Computed values

## Al diffusion along the Σ3 (112)[1-10] symmetric tilt grain boundary in fcc Ir
PBEsol results
remark: the same calculation in r2SCAN missed its lab check; may depend on the cell's width
minimum activation energy over directions, referenced to bulk diffusion: -1.37 eV
Q_gb,min − Q_bulk + E_seg: -1.46 eV